formula, space group, system, method, conduction band minimum below the vacuum level [eV], lab value
CsSrCl3, Cmcm, "(110) surface, 4.1 Å film", DFT-PBEsol, 2.20, -
insoluble anhydrite (calcium sulphate), -, "(001) facet, 14.0-Å-thick slab", DFT (LDA), 1.86, -
hexagonal yttrium(III) oxide, P-3m1, "(11-20) facet, 5.5-Å-thick slab", DFT-PBEsol, 1.64, Y2O3 (Ia-3): electron affinity = 1.84 eV
zirconium(II) chloride (ZrCl2), -, free-standing 2D crystal, DFT-PBEsol, 2.96, -